According to r2SCAN+rVV10, the reaction AlCH3(g) + H* → AlH(CH3)* (insertion in a surface bond) at a surface Si atom on 4H-SiC(11-20):H surface (A_cell = 1.07 nm²) has a Al-Si distance at the transition state (a bond that the reaction forms) of 2.42 Å, a Al-H distance at the transition state (a bond that the reaction forms) of 1.71 Å, a Si-H distance at the transition state (a bond that the reaction breaks) of 1.88 Å and a lower bound on the transition state's imaginary frequency of 252 cm-1.